Calculated properties

formula & space group & case & functional & lattice parameter a [angstrom] & lattice constant c [angstrom] & mass density [g/cm3] & ⟨dNN⟩ [angstrom] & shortest Cl nearest-neighbour distance [angstrom] & distance from Cl to its farthest first-shell neighbor [angstrom] \\
\hline
SrAg2PbCl6 & R-3, rhombohedral & at 3 GPa & DFT (r2SCAN) & 6.763 & 19.84 & 4.585 & 2.704 & 2.670 & 2.837 \\